Computed values

We ran RPBE on Zr at a substitutional site (ZrCo) in cubic Co (cobalt) in Fm-3m, cubic (remark: this method missed its lab check) and found that its formation energy relative to the unstrained crystal at -1.5% hydrostatic volume strain is 180 meV, its formation energy relative to the unstrained crystal at +1.5% hydrostatic volume strain is -174 meV, its change in defect formation energy at -2% biaxial strain in the (111) plane is 354 meV, its change in defect formation energy at +2% biaxial strain in the (111) plane is -331 meV, its change in defect formation energy at -1% strain under uniaxial stress along [100] is 32 meV and its change in defect formation energy at +1% strain under uniaxial stress along [100] is -32 meV. We ran hybrid DFT (HSE06) on the vacancy–H complex (V_Ge–H_i) in diamond-cubic germanium in Fd-3m, cubic (most favourable atomic arrangement for each defect charge) and found that its formation energy change ΔE_form at the VBM for defect charge -2 and a -1.5% hydrostatic change in cell volume is -75 meV, its formation energy change ΔE_form at the VBM for defect charge -2 and a +1.5% hydrostatic change in cell volume is 58 meV, its change in defect formation energy at -2% biaxial strain in the (001) plane, most favorable orientation, charge state -2, Fermi level at the VBM is -470 meV, its change in defect formation energy at +2% biaxial strain in the (001) plane, most favorable orientation, charge state -2, Fermi level at the VBM is -359 meV, its E_form(ε = -1%) − E_form(ε = 0), uniaxial σ ∥ [110], q = -2, EF = EV, lowest-energy orientation is -244 meV and its E_form(ε = +1%) − E_form(ε = 0), uniaxial σ ∥ [110], q = -2, EF = EV, lowest-energy orientation is -92 meV. When the Mg–H complex (Mg_Si–H_i) in beta-silicon nitride (most favourable atomic arrangement for each defect charge) is calculated with hybrid DFT (HSE06) (remark: not checked against measurements), the formation energy change ΔE_form at the VBM for defect charge -1 and a -1.5% hydrostatic change in cell volume is 260 meV, the formation energy change ΔE_form at the VBM for defect charge -1 and a +1.5% hydrostatic change in cell volume is -262 meV, the formation enthalpy change of the defect in charge state -1 with -2% equibiaxial strain in the (001) plane, Fermi energy at the valence-band edge is 415 meV, the formation enthalpy change of the defect in charge state -1 with +2% equibiaxial strain in the (001) plane, Fermi energy at the valence-band edge is -495 meV, the E_form(ε = -1%) − E_form(ε = 0), uniaxial σ ∥ [100], q = -1, EF = EV, lowest-energy orientation is 11 meV and the E_form(ε = +1%) − E_form(ε = 0), uniaxial σ ∥ [100], q = -1, EF = EV, lowest-energy orientation is -105 meV. When the Ge–Li complex (GeGa–LiGa) in hexagonal gallium nitride (most favourable atomic arrangement for each defect charge) is calculated with hybrid DFT (HSE06) (remark: not checked against measurements), the hydrostatic strain-induced shift in formation energy for charge state q = 0 at ΔV/V = -1.5% is 13 meV, the hydrostatic strain-induced shift in formation energy for charge state q = 0 at ΔV/V = +1.5% is -23 meV, the change in defect formation energy at -2% biaxial strain in the (001) plane for charge state 0 is 70 meV, the change in defect formation energy at +2% biaxial strain in the (001) plane for charge state 0 is -116 meV, the change in defect formation energy at -1% strain under uniaxial stress along [100] for charge state 0, most favorable orientation is 12 meV and the change in defect formation energy at +1% strain under uniaxial stress along [100] for charge state 0, most favorable orientation is -20 meV. We ran hybrid DFT (HSE06) on C on O's site next to Fe on Ga's site in β-Ga2O3 in C2/m (in its lowest form at each charge) (remark: the supercell may bias an open shell's anisotropy; not checked against measurements) and found that its formation energy change ΔE_form at the VBM for defect charge -1 and a -1.5% hydrostatic change in cell volume is 121 meV, its formation energy change ΔE_form at the VBM for defect charge -1 and a +1.5% hydrostatic change in cell volume is -120 meV, its formation enthalpy change of the defect in charge state -1 with -2% equibiaxial strain in the (001) plane, Fermi energy at the valence-band edge is 318 meV, its formation enthalpy change of the defect in charge state -1 with +2% equibiaxial strain in the (001) plane, Fermi energy at the valence-band edge is -453 meV, its ΔE^f (q = -1, EF = Ev, σ ∥ [100], ε = -1%) is 43 meV and its ΔE^f (q = -1, EF = Ev, σ ∥ [100], ε = +1%) is -45 meV. We ran hybrid DFT (HSE06) on the Te–vacancy complex (TeAs–VAs) in zinc-blende aluminum arsenide (most favourable atomic arrangement for each defect charge) (remark: the pair may not be bound; not checked against measurements) and found that its formation energy change ΔE_form at the VBM for defect charge +2 and a -1.5% hydrostatic change in cell volume is 18 meV, its formation energy change ΔE_form at the VBM for defect charge +2 and a +1.5% hydrostatic change in cell volume is -32 meV, its change in defect formation energy at -2% biaxial strain in the (001) plane, most favorable orientation, charge state +2, Fermi level at the VBM is 58 meV, its change in defect formation energy at +2% biaxial strain in the (001) plane, most favorable orientation, charge state +2, Fermi level at the VBM is 134 meV, its E_form(ε = -1%) − E_form(ε = 0), uniaxial σ ∥ [110], q = +2, EF = EV, lowest-energy orientation is 65 meV and its E_form(ε = +1%) − E_form(ε = 0), uniaxial σ ∥ [110], q = +2, EF = EV, lowest-energy orientation is 26 meV. We ran hybrid DFT (HSE06) on the Pd–H complex (Pd_Si–H_i) in diamond cubic silicon (most favourable atomic arrangement for each defect charge) (remark: the spin is unsure) and found that its formation energy change ΔE_form at the VBM for defect charge -1 and a -1.5% hydrostatic change in cell volume is -4 meV, its formation energy change ΔE_form at the VBM for defect charge -1 and a +1.5% hydrostatic change in cell volume is 0 meV, its change in defect formation energy at -2% biaxial strain in the (001) plane, most favorable orientation, charge state -1, Fermi level at the VBM is -270 meV, its E_form(ε = -1%) − E_form(ε = 0), uniaxial σ ∥ [110], q = -1, EF = EV, lowest-energy orientation is -177 meV and its E_form(ε = +1%) − E_form(ε = 0), uniaxial σ ∥ [110], q = -1, EF = EV, lowest-energy orientation is -117 meV. We ran hybrid DFT (HSE06) on the Ga–vacancy complex (GaAs–VAs) in zinc-blende gallium arsenide in F-43m, cubic (most favourable atomic arrangement for each defect charge) and found that its formation energy change ΔE_form at the VBM for defect charge +1 and a -1.5% hydrostatic change in cell volume is 158 meV, its formation energy change ΔE_form at the VBM for defect charge +1 and a +1.5% hydrostatic change in cell volume is -165 meV, its change in defect formation energy at -2% biaxial strain in the (001) plane, most favorable orientation, charge state +1, Fermi level at the VBM is 184 meV, its change in defect formation energy at +2% biaxial strain in the (001) plane, most favorable orientation, charge state +1, Fermi level at the VBM is -191 meV, its E_form(ε = -1%) − E_form(ε = 0), uniaxial σ ∥ [110], q = +1, EF = EV, lowest-energy orientation is 65 meV and its E_form(ε = +1%) − E_form(ε = 0), uniaxial σ ∥ [110], q = +1, EF = EV, lowest-energy orientation is -46 meV.